According to HSE06-D3(BJ)//r2SCAN+rVV10, the etch step (*Si)3Si• + CF4(g) → (*Si)3SiF + CF3(g) (the dangling bond taking F from CF4) on (111) surface of silicon with every outermost atom terminated by a single hydrogen atom (1.15 nm² supercell) (remark: this method missed its lab check on barriers; semilocal DFT tends to lower or remove radicals' barriers) has an activation energy from the adsorbed state of 1.55 eV, an E_TS (relative to separated reactants) of 1.43 eV, a reverse activation energy relative to the adsorbed products of 1.72 eV and an overall activation energy (maximum energy rise from any state to any later state, desorption included) of 1.55 eV.

According to RPBE//r2SCAN+rVV10, the etch step (*O)2SiF2 + CH3F(g) → (*O)SiF3 + *OCH3 (CH3F breaking the Si-O back bond; once the site has reacted with 1 HF) on SiO2 (amorphous, OH surface density 4.1/nm²) (Si site with initial bond lengths Si-F 1.57, 1.58 Å and Si-O 1.60, 1.61 Å, breaking the 1.61 Å bond, 1.45 nm² cell) (remark: r2SCAN+rVV10 missed its lab check on barriers; one patch of a glass that a learned potential made; one site of one small amorphous model; the surface is metastable, as it has a lower form) has an activation energy from the adsorbed state of 2.57 eV, an E_TS (relative to separated reactants) of 2.63 eV, a reverse activation energy of 2.74 eV and an effective barrier (largest energy rise from an earlier to a later state along the pathway) of 2.63 eV.